First-principles data

Within harmonic transition-state theory on r2SCAN+rVV10//rev-vdW-DF2, *CH3NC(CH)O → *CH3NC(C)O + *H over Ru(10-11) (remark: the same calculation in rev-vdW-DF2 missed its lab check on barriers) is found to have a log10 of the forward rate constant in s⁻¹ (200 °C) of 9.7, a log10 of the forward rate constant in s⁻¹ (300 °C) of 10.4, a log10 of the forward rate constant in s⁻¹ (400 °C) of 10.9 and a log10 of the backward rate constant in s⁻¹ (300 °C, per site at unit coverages) of 4.4. splitting of chemisorbed SiF2I into adsorbed SiF2 and an iodine adatom on Si-terminated NbSi2(10-12) was studied in harmonic transition-state theory on optB88-vdW//rev-vdW-DF2 (remark: the same calculation in rev-vdW-DF2 missed its lab check on barriers), where its log10 of the forward rate constant in s⁻¹ (200 °C) equals 11.3, its log10 of the forward rate constant in s⁻¹ (300 °C) equals 11.6, its log10 of the forward rate constant in s⁻¹ (400 °C) equals 11.7 and its log10 of the backward rate constant in s⁻¹ (300 °C, per site at unit coverages) equals 8.5. *CH3CH2CH2CH2 → *CH3CH2CHCH2 + *H over Ir(111) was studied in harmonic transition-state theory on optB88-vdW//rev-vdW-DF2 (remark: the same calculation in rev-vdW-DF2 missed its lab check on barriers), where its log10 of the forward rate constant in s⁻¹ (200 °C) equals 8.2, its log10 of the forward rate constant in s⁻¹ (300 °C) equals 9.0, its log10 of the forward rate constant in s⁻¹ (400 °C) equals 9.6 and its log10 of the backward rate constant in s⁻¹ (300 °C, per site at unit coverages) equals 6.6. Within harmonic transition-state theory on r2SCAN+rVV10//rev-vdW-DF2, the reaction MoOCl4* → MoOCl3* + Cl* on Mo(110) (remark: the same calculation in rev-vdW-DF2 missed its lab check on barriers; the saddle has no imaginary mode on a rigid slab; it probably has a faster way to split; the saddle is mainly another motion than the bond's breaking) is found to have a log10 of the forward rate constant in s⁻¹ (200 °C) of 12.3, a log10 of the forward rate constant in s⁻¹ (300 °C) of 12.3, a log10 of the forward rate constant in s⁻¹ (400 °C) of 12.3, a log10 of the backward rate constant in s⁻¹ (300 °C, per site at unit coverages) of 3.0 and a log10 of the reaction probability per collision from the gas (300 °C) of 0.0. Within harmonic transition-state theory on rev-vdW-DF2, the surface reaction HF* + O* → OH* + F* on the Si-terminated tetragonal WSi2(112) surface (remark: this method missed its lab check on barriers; the surface itself rearranges; a lower minimum lies just before the saddle; the saddle is mainly another motion than the bond's breaking) is found to have a log10 of the forward rate constant in s⁻¹ (200 °C, per site at unit coverages) of 13.0, a log10 of the forward rate constant in s⁻¹ (300 °C, per site at unit coverages) of 13.1 and a log10 of the forward rate constant in s⁻¹ (400 °C, per site at unit coverages) of 12.8. Si3H8(ads) → SiH3SiH2SiH2(ads) + H(ads) on NiSi(111) with mixed Ni/Si termination was studied in harmonic transition-state theory on RPBE//rev-vdW-DF2 (remark: the reactant is unbound in this method, so this means little), where its log10 of the forward rate constant in s⁻¹ (200 °C) equals 11.1, its log10 of the forward rate constant in s⁻¹ (300 °C) equals 11.2 and its log10 of the forward rate constant in s⁻¹ (400 °C) equals 11.3. the reaction H2* → 2 H* on Al/Ni-terminated NiAl(110) precovered with 12.8 Al per nm² (0.94 nm² of surface per periodic cell) was studied in harmonic transition-state theory on r2SCAN+rVV10//rev-vdW-DF2 (remark: the same calculation in rev-vdW-DF2 missed its lab check on clean surfaces' barriers), where its log10 of the forward rate constant in s⁻¹ (200 °C) equals 0.1, its log10 of the forward rate constant in s⁻¹ (300 °C) equals 1.8, its log10 of the forward rate constant in s⁻¹ (400 °C) equals 2.9, its log10 of the backward rate constant in s⁻¹ (300 °C, per site at unit coverages) equals 3.0 and its log10 of the reaction probability per collision from the gas (300 °C) equals -9.8. Within harmonic transition-state theory on optB88-vdW//rev-vdW-DF2, decomposition of adsorbed CCHCHCHCCHCHC to adsorbed CCHCHCHC and adsorbed CHCHC on the Rh(111) surface (remark: the same calculation in rev-vdW-DF2 missed its lab check on barriers) is found to have a log10 of the forward rate constant in s⁻¹ (200 °C) of 0.7, a log10 of the forward rate constant in s⁻¹ (300 °C) of 3.0, a log10 of the forward rate constant in s⁻¹ (400 °C) of 4.7 and a log10 of the backward rate constant in s⁻¹ (300 °C, per site at unit coverages) of 3.4. Within harmonic transition-state theory on optB88-vdW//rev-vdW-DF2, splitting of chemisorbed CH2CHC into adsorbed CHCHC and a hydrogen adatom on Si-terminated MoSi2(112) with the tetragonal structure (remark: the same calculation in rev-vdW-DF2 missed its lab check on barriers) is found to have a log10 of the forward rate constant in s⁻¹ (200 °C) of -1.4, a log10 of the forward rate constant in s⁻¹ (300 °C) of 1.2, a log10 of the forward rate constant in s⁻¹ (400 °C) of 3.0 and a log10 of the backward rate constant in s⁻¹ (300 °C, per site at unit coverages) of 0.5. the reaction RuO4* → RuO3* + O* on Al-terminated RuAl(100) was studied in harmonic transition-state theory on rev-vdW-DF2 (remark: this method missed its lab check on barriers; the surface itself rearranges; the barrier may be too low, as DFT didn't follow the whole path), where its log10 of the forward rate constant in s⁻¹ (200 °C) equals 5.5, its log10 of the forward rate constant in s⁻¹ (300 °C) equals 6.9 and its log10 of the forward rate constant in s⁻¹ (400 °C) equals 7.9. BOC(CH3)(CHC(CH3)(O))* → acac* + B* on the Ni(111) surface (acac: acetylacetonate) was studied in harmonic transition-state theory on r2SCAN+rVV10//rev-vdW-DF2 (remark: the same calculation in rev-vdW-DF2 missed its lab check on barriers), where its log10 of the forward rate constant in s⁻¹ (200 °C) equals -4.1, its log10 of the forward rate constant in s⁻¹ (300 °C) equals -1.1, its log10 of the forward rate constant in s⁻¹ (400 °C) equals 1.1 and its log10 of the backward rate constant in s⁻¹ (300 °C, per site at unit coverages) equals 5.9. cyclo[CH2CH2CH2CH2CH2CH2]* → cyclo[CH2CH2CH2CH2CH2CH]* + H* on Co(0001) was studied in harmonic transition-state theory on rev-vdW-DF2 (remark: this method missed its lab check on barriers), where its log10 of the forward rate constant in s⁻¹ (200 °C) equals 4.7, its log10 of the forward rate constant in s⁻¹ (300 °C) equals 6.1, its log10 of the forward rate constant in s⁻¹ (400 °C) equals 7.0, its log10 of the backward rate constant in s⁻¹ (300 °C, per site at unit coverages) equals 8.2 and its log10 of the reaction probability per collision from the gas (300 °C) equals -4.1. the reaction TiCl4* → TiCl3* + Cl* on Si-terminated C54-TiSi2(111) precovered with 5.9 Cl per nm² (1.36 nm² cell) was studied in harmonic transition-state theory on rev-vdW-DF2 (remark: this method missed its lab check on clean surfaces' barriers; the surface itself rearranges; the layer rearranges into a higher form than its reference, and a lower one may exist; may be too fast, as any rise to the separated fragments isn't counted), where its log10 of the forward rate constant in s⁻¹ (200 °C) equals 6.1, its log10 of the forward rate constant in s⁻¹ (300 °C) equals 7.3 and its log10 of the forward rate constant in s⁻¹ (400 °C) equals 8.2. the reaction Al(CH3)(Cp)* → Al(CH3)* + (Cp)* on Al-terminated Al3Ti(110) was studied in harmonic transition-state theory on RPBE//rev-vdW-DF2, where its log10 of the forward rate constant in s⁻¹ (200 °C) equals 10.7, its log10 of the forward rate constant in s⁻¹ (300 °C) equals 11.1, its log10 of the forward rate constant in s⁻¹ (400 °C) equals 11.3 and its log10 of the backward rate constant in s⁻¹ (300 °C, per site at unit coverages) equals 7.7. SiICH2CHCH2(a) → CH2CHCH2(a) + SiI(a), CoSi(100), Co/Si termination was studied in harmonic transition-state theory on optB88-vdW//rev-vdW-DF2 (remark: the same calculation in rev-vdW-DF2 missed its lab check on barriers), where its log10 of the forward rate constant in s⁻¹ (200 °C) equals 2.7, its log10 of the forward rate constant in s⁻¹ (300 °C) equals 4.5, its log10 of the forward rate constant in s⁻¹ (400 °C) equals 5.7 and its log10 of the backward rate constant in s⁻¹ (300 °C, per site at unit coverages) equals 5.5. the reaction Al(CH3CH(CH2)CH3)3Cl* + Ti(CH3)Cl2* → Al(CH3CH(CH2)CH3)2Cl* + Ti(CH3CH(CH2)CH3)(CH3)Cl2* on Al-terminated γ-TiAl(110) was studied in harmonic transition-state theory on RPBE//rev-vdW-DF2 (remark: may include the slab's own magnetism), where its log10 of the forward rate constant in s⁻¹ (200 °C, per site at unit coverages) equals -0.6, its log10 of the forward rate constant in s⁻¹ (300 °C, per site at unit coverages) equals 1.7 and its log10 of the forward rate constant in s⁻¹ (400 °C, per site at unit coverages) equals 3.2. Within harmonic transition-state theory on rev-vdW-DF2, CH3CCHCCH3(ads) → CH3CCHCCH2(ads) + H(ads) on Al3Sc(111) with mixed Al/Sc termination (remark: this method missed its lab check on barriers) is found to have a log10 of the forward rate constant in s⁻¹ (200 °C) of 4.1, a log10 of the forward rate constant in s⁻¹ (300 °C) of 5.6, a log10 of the forward rate constant in s⁻¹ (400 °C) of 6.7 and a log10 of the backward rate constant in s⁻¹ (300 °C, per site at unit coverages) of 8.5.